Simulation summary

We ran PET-OMAD-S (machine-learned potential) on monoclinic W4Zn3MgO16 [#5] and found that its volume is 10.9 Å³ per atom.

When rhombohedral Ni3Pt [#166] is calculated with HSE06 (remark: doubtful), the volume is 12.6 Å³ per atom.

We ran PBEsol on tetragonal TiHf5Si4 [#83] and found that its volume is 17.2 Å³ per atom.

When trigonal ZnFe2Ba3O9 [#164] is calculated with SevenNet-0 (machine-learned potential), the volume is 13.3 Å³ per atom.

We ran PET-OMat-S (machine-learned potential) on Au2CuZn4 [R-3m] and found that its volume is 16.4 Å³ per atom.

We ran r2SCAN-L on orthorhombic MoWSiGe3 [#38] and found that its volume is 14.9 Å³ per atom.

When tetragonal Ru5ZrSc4 [#123] is calculated with PET-OMAD-S (machine-learned potential), the volume is 16.0 Å³ per atom.

When tetragonal SnIrMg [#129] is calculated with r²SCAN, the volume is 19.5 Å³ per atom.